{"formula": "LiFeS2", "sg": "I-42d", "xc": "r2SCAN+rVV10", "volume [A^3/atom]": 19.4}
{"formula": "AuOBr", "sg": "C2/c", "xc": "r2SCAN+D4", "volume [A^3/atom]": 21.2}
{"formula": "Sc2Re2C3", "sg": "C2/m", "xc": "DFT-r2SCAN", "volume [A^3/atom]": 12.6}
{"formula": "arsenopyrite-type RhP2", "sg": "P2_1/c", "xc": "DFT-r2SCAN", "volume [A^3/atom]": 15.1}